compound	space group	method	remark	Cu Frenkel pair formation energy (defects far apart) [eV]
cubic Cu	Fm-3m	RPBE	not checked against measurements	3.87